Computed values

At the HSE06 level, a (001) slab of LaIrGe (about 10 Å thick (on the ordered crystal's own axes)) shows a calculated energy band gap of 0.0 eV.

According to r2SCAN, vanadium on the Hg site in cinnabar-type HgTe (1 in 12) has a cell parameter a of 4.532 Å, a lattice constant c of 10.54 Å, an average distance from the dopant site to its 2 nearest neighbors of 2.791 Å and a relative change in mean atomic volume of -2.767 %.

According to HSE06, a (010) film of NiV2Se4 (about 8 Å thick) has an average DOS within approximately ±0.2 eV of the Fermi level of 0.341 states/eV per atom.

According to PBEsol, a (010) film of TaWSi (about 9 Å thick ({100} on the underlying tetragonal axes)) has a cell parameter a of 4.987 Å, a unit cell dimension b of 6.023 Å, a mean nearest-neighbor separation of 2.535 Å and a thickness d from the bottommost to the topmost atom of 7.548 Å.

According to HSE06, TiRh<sub>7</sub> (Fm-3m) has an average DOS within approximately ±0.4 eV of the Fermi level of 0.711 states/eV per atom.

According to r2SCAN, a neutral Te antisite on the Sc site (site 2 of 3) in Sc<sub>5</sub>SbTe<sub>5</sub> (P-1) (33-atom cell, from the pure elements) has an energy of formation of 3.2 eV.

At the HSE06 level, a neutral Ti antisite on the Co site in Ti<sub>2</sub>CoAl<sub>2</sub> (I4mm) (25-atom cell) shows an average DOS within approximately ±0.4 eV of the Fermi level of 0.530 states/eV per atom.

According to optPBE-vdW, Ag substituting for Ni in Ti3Ni2Si4 (C2/m) (1 in 8) (remark: doubtful: it includes the strain energy of another functional's geometry) has a substitution energy E<sub>sub</sub> of 2.3 eV.

At the HISS level, Cr on the Sc site in 2H-ScCuO<sub>2</sub> (25% Cr) shows a calculated max. energy gap near E<sub>F</sub> of 3.920 eV, a calculated ε(lowest unoccupied) − ε(highest occupied) of 3.920 eV, a net spin magnetisation per cell of 3 μ_B and a largest local spin magnetic moment μ<sub>spin</sub> of 2.711 μ_B. Experimentally, undoped ScCuO2 (phase not stated) has a band gap of 3.5 eV.

According to r2SCAN, Se on the S site (site 2 of 2) in Ag<sub>2</sub>Al<sub>2</sub>S<sub>3</sub>Te (C2) (8.33% Se) has a calculated max. energy gap near E<sub>F</sub> of 2.035 eV and a calculated ε(lowest unoccupied) − ε(highest occupied) of 2.035 eV.

At the HSE06 level, a (110)-oriented surface of RuFe<sub>2</sub>Al<sub>3</sub> (P4/mmm) (8.2 Å film) shows a magnetic moment of 0.9 μB/atom.

At the SCAN+rVV10 level, a neutral Ni antisite on the Se site in a sheet of Ni<sub>5</sub>SiSe<sub>2</sub> (32-atom cell) (remark: doubtful) shows an electron work function of 4.5 eV.